DFT results

We ran PW91 on In2NiCuAg4 (Pmm2) (remark: doubtful: it includes the strain energy of another functional's geometry) and found that its ΔE_f is 0.03 eV per atom.
When Mg2GeZnO4 (P4/mmm) is calculated with MACE-MPA-0 (machine-learned potential), the ΔE_f is -1.87 eV per atom.
We ran LDA on Al2Ga4P3Sb3 (P-4m2) and found that its ΔE_f is -0.26 eV per atom.
We ran MACE-MPA-0 (machine-learned potential) on Sn2Al2Ni7 (P-6m2) and found that its ΔE_f is -0.27 eV per atom.
When SnAg (Pm-3m) is calculated with r2SCAN, the ΔE_f is 0.21 eV per atom.
When Cs2FBr (R-3m) is calculated with r2SCAN+D3(BJ) (remark: doubtful: it includes the strain energy of another functional's geometry), the ΔE_f is -2.49 eV per atom.
When ReNbS2Se2 (P-6m2) is calculated with PET-OMat-S (machine-learned potential) (remark: doubtful: it includes the strain energy of another functional's geometry), the ΔE_f is -0.53 eV per atom.
When IrTaO4 (Pmmm) is calculated with PBEsol, the ΔE_f is -1.83 eV per atom.
We ran PBE+D3(BJ) on Ag2LiSb (Fm-3m) and found that its ΔE_f is -0.23 eV per atom.
When GaB5N3P3 (P3m1) is calculated with PBE (remark: doubtful: it includes the strain energy of another functional's geometry), the ΔE_f is 0.19 eV per atom.
When ZrHfBa2O6 (P4/mmm) is calculated with r2SCAN, the ΔE_f is -3.63 eV per atom.
When Cu2P2S7 (C2/m) is calculated with MACE-MPA-0 (machine-learned potential) (remark: doubtful: it relaxed to a cell whose proportions differ from the given one's by over 8%), the ΔE_f is -0.02 eV per atom.